According to HISS, missing O atom with 2 F atoms added, near the boundary of amorphous HfO₂ on amorphous In₂O₃ (z = 2.0 Å into amorphous HfO₂, with z = 0 at interface 1) (remark: one site in one model; shallow levels aren't counted) has a stable charge state at the VBM of amorphous In₂O₃ of 1 e and a most stable charge state when E_F lies at the CBM of a-In₂O₃ of 0.00 e.